Compound  Symmetry  Method  Computed electronic band gap [eV]
olivine-type Mg2SiSe4  -  DD-r2SCANH with spin-orbit coupling  3.65
NaGaTe2  I4/mcm, No. 140  r2SCANh  1.05
cubic carnegieite NaAlSiO4  -  DD-RSH-CAM  9.60
CdGa2SnP4  I-42m  HSE06+D3  1.86